Calculated properties

We ran DFT-PBEsol on Sc9Al3O2 [P-3m1] (-3.6% strain along [11-20], no Poisson relaxation) and found that its strain energy per atom is 13.88 meV per atom and its uniaxial stress (+ tensile, − compressive) is -7.126 GPa.
We ran MACE-MPA-0 (machine-learned potential) on Sc2BC2 [I4/mmm] (ε_biax = -0.75% in the (001) plane) and found that its strain energy per atom is 1.652 meV per atom and its ⟨σ∥⟩ (tension positive) is -3.070 GPa.